{"formula": "amorphous In-Ga-Zn-O (In:Ga:Zn = 3:2:1)", "case": "O atom (bonded to 3 In and 1 Zn; to 4 In and 1 Zn without the defect; 3.22 Å from the defect) at an O vacancy holding two H (charge 0; as two H on metals; the missing O was bonded to 2 In, 1 Ga and 1 Zn; nearest metals Zn at 1.7 Å, Ga at 2.0 Å, In at 2.8 Å, In at 2.8 Å and In at 3.2 Å)", "xc": "HSE06 on r2SCAN geometries", "remark": "such values missed their lab check; a learned potential made the glass; includes a lasting rearrangement of the glass", "oxygen-17 quadrupolar coupling C_Q [MHz]": -2.33}
{"formula": "a-InGaO (In:Ga = 1:5)", "case": "O atom (bonded to 3 Ga at 1.86 to 1.97 Å), defect-free, melt-quenched sample 8", "xc": "LAK on r2SCAN geometries", "remark": "such values missed their lab check; a learned potential made the glass", "oxygen-17 quadrupolar coupling C_Q [MHz]": 5.23}
{"formula": "a-InGaZnO4 model prepared by cooling at 270 K/ps", "case": "O atom (of a hydroxyl; neighbours Zn at 2.04 Å (which has 5 O), Zn at 2.06 Å (4 O), In at 2.21 Å (5 O); H at 0.984 Å; 0.98 Å from the defect) at two interstitial H from a split H2 (charge 0; as one H on metal and a hydroxyl; the metals nearest to either H are Zn at 1.7 Å, In at 2.1 Å, Zn at 2.5 Å, Zn at 2.5 Å and In at 2.7 Å)", "xc": "HSE06 on r2SCAN geometries", "remark": "such values missed their lab check; a learned potential made the glass", "oxygen-17 quadrupolar coupling C_Q [MHz]": -4.86, "EFG asymmetry parameter η": 0.28}